Simulation summary

The C_As defect in ZnAlAsSe [R3m] (in the growth that favours it most) was studied in r²SCAN with HSE06 band edges, where its E_form (EF at midgap) equals 1.31 eV.

The S_Sb defect in stibnite antimony(III) sulfide [Pnma] (site 4c at 0.03 0.25 0.17, in the growth that favours it most) was studied in r²SCAN+rVV10 with HSE06 band edges (remark: further charges may be stable), where its E_form (EF at midgap) equals 0.59 eV.